Computed values

α-cristobalite SiO2(101) at a hydroxyl coverage of 4.9 nm⁻² (one OH per silanol Si), reaction O-SiH3* + NH2 → O-SiH2* + NH3 (hydrogen abstraction by a radical; following O-H* + SiH3(NiPr2) → O-SiH3* + HNiPr2; the grafted Si is bonded to one O of the surface), A_cell = 1.63 nm² by r2SCAN+rVV10 (remark: charges from the smooth valence density) -> net charge on the reacting Si atom from Bader analysis of the transition state 2.69 e, net charge on the reacting H atom from Bader analysis of the transition state -0.44 e, net charge on the reacting N atom from Bader analysis of the transition state -0.99 e
β-Si3N4(0001) with 6.0 OH and 6.0 NH per nm², reaction OH* + EtOH → OEt* + H2O (EtOH = ethanol), 1.50 nm² cell by r2SCAN+rVV10 (remark: the slab has a lower form) -> QTAIM charge of the reacting Si atom at the transition state 3.22 e, QTAIM charge of the reacting H atom at the transition state 0.63 e